First-principles data

Crystal; Case; Theory; Remark; Atoms-in-molecules (AIM) charge on the S undergoing attack [e]; Bader charge on the leaving S atom [e]; Bader charge on the N atom of the molecule [e]; Partial charge (Bader) on the transferred H [e]
glassy GeS2; reaction S-S + NH3 → S-NH2 + H-S of one molecule with one S-S bond, at one 2.06 Å bond picked as typical, with the attacked S bonded to 2 S, and the leaving S to 1 S and 1 Ge at an angle of 96° to the bond, in the product; r2SCAN+rVV10; a learned potential made the glass; 0.42; -0.30; -1.23; 0.02